First-principles data

amorphous indium zinc oxide with an atomic In:Zn ratio of 2:1, O atom (bonded to 3 In and 1 Zn; 3.05 Å from the defect) at an O vacancy holding one H (charge -1; as H on metal; the missing O was bonded to 4 In; nearest metals In at 2.0 Å, In at 2.2 Å, In at 2.3 Å, In at 2.6 Å and Zn at 3.5 Å) by HSE06 on r2SCAN geometries (remark: such values missed their lab check; a learned potential made the glass; it may ionize in a larger cell; metals trap two of the electrons, and in HSE06 such forms are almost never as stable as charge +1; the sign means little, as η is near 1) -> quadrupole coupling C_Q of ¹⁷O 1.77 MHz
non-crystalline In–Ga–Zn oxide with [In]:[Ga]:[Zn] = 1:1:4, O atom (bonded to 2 In and 2 Zn; 3.33 Å from the defect) at an O vacancy holding one H (charge +1; as H on metal; the missing O was bonded to 1 In and 2 Zn; nearest metals Zn at 1.7 Å, Zn at 1.7 Å, Zn at 2.8 Å, In at 3.0 Å and In at 3.3 Å) by LAK on r2SCAN geometries (remark: such values missed their lab check; a learned potential made the glass; includes a lasting rearrangement of the glass) -> quadrupole coupling C_Q of ¹⁷O -1.56 MHz
non-crystalline In–Ga–Zn oxide with [In]:[Ga]:[Zn] = 2:1:3, O atom (bonded to 2 In and 2 Zn; 3.27 Å from the defect) at an O vacancy holding two H (charge +2; as one H on metal and a hydroxyl; the missing O was bonded to 1 Ga and 3 Zn; nearest metals Zn at 1.9 Å, Zn at 2.0 Å, Zn at 2.3 Å, Ga at 3.1 Å and Zn at 3.4 Å) by HSE06 on r2SCAN geometries (remark: such values missed their lab check; a learned potential made the glass) -> quadrupole coupling C_Q of ¹⁷O 1.55 MHz
non-crystalline In–Ga–Zn oxide with [In]:[Ga]:[Zn] = 4:1:1, O atom (bonded to 2 In, 1 Ga and 1 Zn; 3.59 Å from the defect) at interstitial H (charge -1; as H on metal; nearest metals In at 1.9 Å, In at 2.0 Å, In at 2.7 Å, In at 2.9 Å and In at 3.5 Å) by r2SCAN (remark: such values missed their lab check; a learned potential made the glass; usually not the lowest form at this charge) -> quadrupole coupling C_Q of ¹⁷O -2.30 MHz, field-gradient asymmetry η 0.41
non-crystalline In–Ga–Zn oxide with [In]:[Ga]:[Zn] = 2:3:1, O atom (bonded to 3 In at 2.05 to 2.13 Å), pristine, quenched model 5 by HSE06 on r2SCAN geometries (remark: such values missed their lab check; a learned potential made the glass) -> quadrupole coupling C_Q of ¹⁷O 5.46 MHz
amorphous Ga-Zn oxide (Ga:Zn = 1:2), O atom (bonded to 1 Ga and 3 Zn; 3.71 Å from the defect) at interstitial H (charge -1; as a hydroxyl; nearest metals Ga at 2.4 Å, Zn at 2.4 Å, Zn at 2.5 Å, Zn at 2.6 Å and Zn at 2.7 Å) by LAK on r2SCAN geometries (remark: such values missed their lab check; a learned potential made the glass; metals trap two of the electrons, and in HSE06 such forms are almost never as stable as charge +1) -> quadrupole coupling C_Q of ¹⁷O -1.65 MHz
amorphous In-Ga oxide (In:Ga = 1:1), O atom (neighbours In at 2.06 Å (which has 5 O), In at 2.06 Å (5 O), In at 2.11 Å (6 O); 2.77 Å from the defect) at an O vacancy (charge 0; the missing O was bonded to 3 In and 1 Ga; nearest metals Ga at 1.5 Å, In at 2.0 Å, In at 2.4 Å, In at 2.5 Å and Ga at 3.5 Å) by r2SCAN (remark: such values missed their lab check; a learned potential made the glass) -> quadrupole coupling C_Q of ¹⁷O 5.92 MHz, field-gradient asymmetry η 0.29
amorphous gallium zinc oxide with an atomic Ga:Zn ratio of 2:1, O atom (bonded to 3 Ga at 1.88 to 1.99 Å), pristine, quenched model 6 by r2SCAN (remark: such values missed their lab check; a learned potential made the glass) -> quadrupole coupling C_Q of ¹⁷O 4.83 MHz, field-gradient asymmetry η 0.60
amorphous gallium zinc oxide with an atomic Ga:Zn ratio of 1:1, O atom (bonded to 2 Ga and 1 Zn at 1.84 to 2.07 Å), pristine, quenched model 7 by r2SCAN (remark: such values missed their lab check; a learned potential made the glass) -> quadrupole coupling C_Q of ¹⁷O 5.01 MHz, field-gradient asymmetry η 0.75
amorphous In-Ga-Zn oxide (In:Ga:Zn = 3:2:1), O atom (bonded to 1 In and 2 Ga; 2.56 Å from the defect) at interstitial H (charge -1; as H on metal; nearest metals In at 1.8 Å, Ga at 2.4 Å, Ga at 2.9 Å, In at 2.9 Å and Zn at 3.0 Å) by r2SCAN (remark: such values missed their lab check; a learned potential made the glass; usually not the lowest form at this charge) -> quadrupole coupling C_Q of ¹⁷O 5.77 MHz, field-gradient asymmetry η 0.24
non-crystalline In–Ga–Zn oxide with [In]:[Ga]:[Zn] = 5:1:6, O atom (neighbours Zn at 2.02 Å (which has 4 O), Ga at 2.07 Å (5 O), Zn at 2.10 Å (4 O), In at 2.21 Å (5 O); 3.83 Å from the defect) at an O vacancy (charge +2; the missing O was bonded to 4 Zn; nearest metals Zn at 2.0 Å, Zn at 2.1 Å, Zn at 2.1 Å, Zn at 2.3 Å and Ga at 3.3 Å) by LAK on r2SCAN geometries (remark: such values missed their lab check; a learned potential made the glass) -> quadrupole coupling C_Q of ¹⁷O -2.86 MHz, field-gradient asymmetry η 0.66
non-crystalline In–Ga–Zn oxide with [In]:[Ga]:[Zn] = 1:2:1, O atom (bonded to 1 In and 2 Ga; 3.81 Å from the defect) at interstitial H (charge -1; as a hydroxyl; nearest metals In at 2.7 Å, In at 2.9 Å, Ga at 3.1 Å, Ga at 3.2 Å and In at 3.2 Å) by LAK on r2SCAN geometries (remark: such values missed their lab check; a learned potential made the glass; metals trap two of the electrons, and in HSE06 such forms are almost never as stable as charge +1; includes a lasting rearrangement of the glass) -> quadrupole coupling C_Q of ¹⁷O 4.33 MHz